HISS run on alpha-Al₂O₃ in R3̄c, #167, vanadium atom occupying an Al lattice site, μ_tot(q = +1) = 1 μB, μ_tot(q = 0) = 2 μB (remark: from an extrapolated curve; such barriers missed their lab check, and real ones can be far lower) finished: classical h⁺ capture barrier (CCD curve crossing, q_initial = 0) = 0.55 eV
HSE06 run on anatase (O₂Ti), Ge_Ti, μ_tot(q = +1) = 1 μB, μ_tot(q = 0) = 0 μB (remark: the host also self-traps holes; from an extrapolated curve; such barriers missed their lab check, and real ones can be far lower) finished: classical h⁺ capture barrier (CCD curve crossing, q_initial = 0) = 0.07 eV, Marcus barrier for hole capture in charge state 0 = 0.08 eV